Within HSE06, Cd<sub>Al</sub> in YAl<sub>3</sub>N<sub>4</sub> [Cm, #8] (an ordered alloy, on the 2a site with 4 N neighbours at a mean 1.96 Å) (remark: not checked against measurements) is found to have an emission bandwidth at 300 K for electron capture by a center of charge 0 of 0.48 eV. Within HSE06-D3(BJ)//r²SCAN+rVV10, the etch step F2(g) → F (on the site's neighbour Si) + F (on the site's own Si), with the surface's Si-Si (the named bond) parted (the first reaction of F2 near the Si-Si back bond of (*GeH)(*Si)2SiH) on (2×1) Si<sub>0.5</sub>Ge<sub>0.5</sub>(100) with one hydrogen atom chemisorbed on each atom of the surface dimers (near the site: one Si that starts bonded to Si at 2.35, Si at 2.36, Si at 2.40 and Ge at 2.41 Å, 1.22 nm² cell) (remark: its k-points omit Γ, so the gap may be too wide; one random arrangement of the alloy) is found to have a calculated thin-slab energy gap before the reaction step, taking surface states into account of 2.07 eV, a position of the slab's highest filled level prior to reaction, with the vacuum level set to zero of -5.27 eV, a slab LUMO energy vs. vacuum before the reaction step of -3.20 eV and a calculated E<sub>g</sub> of the thin slab with adsorbed products, surface states included of 2.13 eV. The ligand transfer O* + POCl3 → O-POCl2* + Cl*, which hands Cl to a top Mg atom (originally bonded to 5 O) on (100)-oriented MgO with a clean surface (1.41 nm² cell) was studied in transition-state theory on RPBE//r²SCAN+rVV10 (remark: not checked against measurements; a lower path may exist), where its log10 of the reaction rate per free site (s⁻¹) from the gas at 1 Torr and 150 °C equals -8.5, its log10 of the reaction rate per free site (s⁻¹) from the gas at 1 Torr and 250 °C equals -6.7 and its log10 of the reaction rate per free site (s⁻¹) from the gas at 1 Torr and 350 °C equals -5.5. A C atom (in C4H8O; bonded to 2 H and 2 C; one of 2 alike) of reacted butanal (turned into C5H11O (with CH3 from the slab, on Si)) on amorphous SiO2 with 4.1 Si-CH3 per nm² (coverage 0.69 per nm²) was studied in HSE06 ΔSCF on r²SCAN+rVV10 geometries (remark: not checked against measurements; one small patch, and a learned potential made the glass; other products may be lower), where its core-level C 1s binding-energy shift (relative to C bonded to 2 H and 2 C in gaseous butanal, a mean over 2 such atoms) equals -1.61 eV. Within HSE06 on r²SCAN geometries, a Ga atom (bonded to 4 O; 3.84 Å from the defect) at an O vacancy holding one H (charge -1; as H on metal; the missing O was bonded to 3 Ga; nearest metals Ga at 2.0 Å, Ga at 2.2 Å, Ga at 2.2 Å, Ga at 3.4 Å and In at 3.5 Å) in amorphous In-Ga-O with In:Ga = 1:5 (remark: such values missed their lab check; a learned potential made the glass; it may ionize in a larger cell; metals trap two of the electrons, and in HSE06 such forms are almost never as stable as charge +1; the sign means little, as η is near 1) is found to have a quadrupole interaction constant C_Q of the ⁷¹Ga nucleus of -14.4 MHz. Within harmonic transition-state theory on RPBE//rev-vdW-DF2, the reaction Al(CH3)* → Al* + CH3* on Al-terminated Al3Ti(110) precovered with 10.7 C per nm² (1.4 nm² cell) (remark: the surface itself rearranges; the layer has a lower arrangement that the search missed; the saddle has no imaginary mode on a rigid slab; may include a further rebuilding of the surface) is found to have a decadic logarithm of the forward rate coefficient in s⁻¹ at 200 °C of 4.8, a decadic logarithm of the forward rate coefficient in s⁻¹ at 300 °C of 6.0 and a decadic logarithm of the forward rate coefficient in s⁻¹ at 400 °C of 6.9. Within PBEsol, randomly placed Cu atoms on Ti sites in titanium(III) nitride [Fm-3m, #225] (12.0 per 100 lattice sites, or 24% of the Ti sites) is found to have a Fermi-level DOS per atom of 0.26 states/(eV atom). The reaction Si2Cl6 → SiCl3* + SiCl3* (dissociative adsorption; SiCl3 = trichlorosilyl) on bare anatase TiO2(101) (1.16 nm² cell) was studied in r²SCAN+rVV10, where its saddle-point distance R(Si···O) of the bond formed in the reaction equals 1.64 Å, its saddle-point distance R(Si···Ti) of the bond formed in the reaction equals 3.08 Å and its Si-Si distance at the transition state (a bond that the reaction breaks) equals 3.00 Å. Within ωB97M-V//ωB97X-D3(BJ), the gas-phase dissociative electron attachment e⁻ + GaCl2(hfac) → GaCl(hfac) + Cl⁻ (hfac: hexafluoroacetylacetonato) (remark: not checked against measurements) is found to have a thermochemical reaction threshold ΔE(0 K) of 0.80 eV. Within HSE06, polar Pca2₁ HfO<sub>2</sub> with cation-site fractions of 6.25% La and 6.25% V (stress-free, one quasi-random Hf28La2V2O64 cell, single domain, axis 1 the long one and 3 along the polarization as counted from fluorite) (remark: not checked against measurements; functionals disagree widely) is found to have a piezoelectric tensor component e<sub>33</sub> of -0.76 C/m2. Within PBEsol (partly with r²SCAN force constants) + T-matrix and Boltzmann transport, W on C's site in C [Fd-3m] (charge -1, 1 unpaired electron, no free-carrier scattering, 1e20 defects/cm³) (remark: the same calculation in r2SCAN missed its lab check on dopants that give free carriers; leaves out scattering by the defect's spin or reorientation; rough, as its electronic state depends on the k-points; rough, as its distortion may be an artifact of one k-point; the force constants are rough; sensitive to a small gap between the defect's levels) is found to have a κ<sub>L</sub> reduction at 300 K of 85 % and a defect-induced thermal resistivity at 300 K of 2.5 m K/kW. Within HSE06, Ir<sub>i</sub> in corundum (aluminum(III) oxide) (charge 0, spin 1/2, about C1 symmetry, nucleus: Ir with 5 O at 2.01 to 2.48 Å and 1 Al at 2.18 Å, part of the defect and with the most spin) (remark: transition-metal guests' couplings missed their lab check; this charge is never the stable one; much of the isotropic part may be the PAW potential's error; the PAW potential made test molecules' isotropic parts too large; the orbital term is left out, and may be large; the isotropic part lacks core polarization; in a test radical the isotropic part was over 25% off the all-electron value) is found to have a ¹⁹³Ir A-tensor principal component of least magnitude of -165 MHz, a principal ¹⁹³Ir hyperfine coupling constant (second largest in magnitude) of -185 MHz and a principal value of A(¹⁹³Ir) with the largest magnitude of -249 MHz.